Computed values

According to DFT (r2SCAN), tetragonal Ba1 Ge1 Mg2 Pt1 in I4mm, #107 has a shear modulus G of 25.6 GPa, an E-modulus of 66.9 GPa, a Poisson's ratio (μ) of 0.31, a ρ of 6.35 g/cc, a bulk modulus of 57.6 GPa and an elastic anisotropy (universal index) of 0.35.
According to DFT (r2SCAN), Y4Zn2InAl in R-3m has a reflection dip wavelength λ_dip of 470 nm and a reflectivity at the dip of 54 %.
At the r²SCAN+rVV10 level, monoclinic C10H12CoN2O6S in C2/c, #15 shows a hull distance of 180 meV atom⁻¹, a cohesive energy Ec of 4.85 eV atom⁻¹ and a ρ of 1.89 g/cc.
At the DFT (r2SCAN) level, orthorhombic ordered Sr0.5Ca0.5Zn in Pmc21, #26 shows a bare plasma frequency ωpl of 3.67 eV, a Fermi velocity vF (rms) of 4.64 ×10⁵ m/s, a λ × ρ0 of 18.8 ×10⁻¹⁶ Ω m², a minimum unscreened plasma frequency of 2.46 eV, a largest principal value of ωp of 5.19 eV and a figure of merit ρλ along the optimal transport axis of 10.4 ×10⁻¹⁶ Ω m².
At the DFT (r2SCAN) level, tetragonal Ca2 Co1 Cu3 Ge4 in P-4m2, #115 shows a magnetization M of 0.00 Bohr magnetons per atom.
According to r²SCAN+rVV10 shifted to the HSE06 gap, Cs3Tm2BiTe6 in C2/m has a zero-frequency electronic refractive index of 2.66, an optical permittivity ε_opt of 7.07, a refractive index n (λ = 589 nm) of 3.00, a double refraction at long wavelengths of 0.167, a birefringence (λ = 589 nm) of 0.290 and an Abbe's number of 5.3.
At the DFT (r2SCAN) level, cubic Cd2 Li1 Pd1 in Fm-3m, #225 shows an absorption cross section per particle volume (C_abs/V) for a small sphere immersed in water, 400 to 700 nm of 35 μm²/μm³ and an absorption cross section per particle volume (C_abs/V) for a small sphere immersed in water, 700 to 1350 nm of 1.4 μm²/μm³.
According to hybrid DFT (HSE06), rhombohedral Ba3 Ce1 S6 Zr1 in R-3c, #167 has a computed bandgap of 0.79 eV.